First-principles data

According to PET-OMAD-S (machine-learned potential), Nb3Pd in Pm-3n has a VRH shear modulus G of 68.19 GPa, a VRH Young's modulus of 181.3 GPa, a C11 of 314.1 GPa, a C12 of 108.4 GPa, a C44 of 51.49 GPa and a ν_H of 0.329.

According to MACE-MPA-0 (machine-learned potential), LaInS2 in P63/mmc has a VRH shear modulus G of 16.08 GPa, a VRH Young's modulus of 40.73 GPa, a C11 of 65.03 GPa, a C12 of 23.48 GPa, a C13 of 13.92 GPa and a C33 of 39.69 GPa.

According to r2SCAN, GeO2 in Fddd has a VRH shear modulus G of 99.13 GPa, a VRH Young's modulus of 255.2 GPa, a highest phonon frequency at q = 0 for the cell used in the calculation of 831.3 cm-1, a ν_H of 0.287, a v_L (polycrystal) of 7.718 km s⁻¹ and a S-wave velocity of the polycrystalline material of 4.216 km s⁻¹. Experiment gives GeO2 (amorphous) a Young's modulus of 43 GPa and a longitudinal speed of sound of 3510 m/s. Experiment gives GeO2 (amorphous, vitreous) a Poisson's ratio of 0.19 (77 K). Experiment gives GeO2 (rutile structure, P42/mnm) a shear modulus of 150.8 GPa (298 K, isotropic average). Experiment gives GeO2 (rutile, P42/mnm) a transverse speed of sound of 4.85 km/s (polycrystal).

According to PET-OMat-S (machine-learned potential), SrSnTeO6 in P312 has a VRH shear modulus G of 43.71 GPa, a VRH Young's modulus of 112.5 GPa, a C11 of 202.8 GPa, a C12 of 94.51 GPa, a C13 of 45.48 GPa and a C33 of 94.82 GPa.

According to MACE-MPA-0 (machine-learned potential), LaSc2NSe2 in P-3m1 has a VRH shear modulus G of 53.87 GPa, a VRH Young's modulus of 134.7 GPa, a C11 of 145.8 GPa, a C12 of 52.82 GPa, a C13 of 61.30 GPa and a C33 of 169.0 GPa.

At the PET-OMat-S (machine-learned potential) level, Zn2OSe in I-42d shows a VRH shear modulus G of 32.51 GPa, a VRH Young's modulus of 86.61 GPa, a C11 of 108.9 GPa, a C12 of 72.18 GPa, a C13 of 74.55 GPa and a C33 of 113.6 GPa.

According to PET-OMAD-S (machine-learned potential), Ag2ZnGeSe3S in Cm has a VRH shear modulus G of 18.25 GPa, a VRH Young's modulus of 49.61 GPa, a highest phonon frequency at q = 0 for the cell used in the calculation of 333.6 cm-1, a mixing energy relative to Ag2ZnGeS4 and Ag2ZnGeSe4 in the I-42m structure of 2.407 meV per atom, a ν_H of 0.359 and a v_L (polycrystal) of 3.870 km s⁻¹.

According to PBEsol, LiIrTe2 in P-3m1 has a VRH shear modulus G of 37.21 GPa, a VRH Young's modulus of 91.02 GPa, a C11 of 156.8 GPa, a C12 of 54.44 GPa, a C13 of 33.54 GPa and a C33 of 44.20 GPa.